Computed values

Zr2Zn3Al3 [Pmmm]; r2SCAN; shear modulus: 83.0 GPa; Young's modulus: 199 GPa; Poisson ratio: 0.20; density: 5.74 g/cm³; hydrostatic bulk modulus: 111 GPa; universal anisotropy index: 0.04
Zr3CuO [Cmcm]; r2SCAN; elastic constant (C11): 257 GPa; elastic constant (C12): 108 GPa; elastic constant (C13): 94.0 GPa; elastic constant (C22): 221 GPa; elastic constant (C23): 104 GPa; elastic constant (C33): 266 GPa
YCr2Al20 [Fd-3m]; r2SCAN; bulk modulus: 94 GPa
SrCu3Zn2 [Cmcm]; r2SCAN; states at the Fermi level per eV per atom of its element (Sr 4d): 0.72; states at the Fermi level per eV per atom of its element (Cu 3d): 0.084; states at the Fermi level per eV per atom of its element (Zn 3d): 0.010
cubic FeSSe [P213]; r2SCAN shifted to the HSE06 gap; refractive index at long wavelengths: 3.59; electronic permittivity: 12.9; refractive index at 589 nm: 4.09; onset of direct absorption at 1 per μm: 2.27 eV; theoretical onset above band gap: 0.43 eV; onset of direct absorption at 10 per μm: 2.74 eV
orthorhombic LaMgZn [Pmma]; r2SCAN; colour CIELAB (L*): 86; colour CIELAB (a*): -1; colour CIELAB (b*): 5; colour CIELAB (C*): 5
BaU2O7 [I41/amd]; r2SCAN; hole mass (in the ab plane): 4.6 m_e; hole mass (along c): 39 m_e
monoclinic Ba2Co3F10 [C2/m]; r2SCAN+U; bulk over shear modulus: 2.48; longitudinal sound speed: 4.73 km/s; transverse sound speed: 2.42 km/s; mean sound speed: 2.71 km/s; Debye temperature: 337 K; minimum lattice thermal conductivity: 0.93 W/(m K)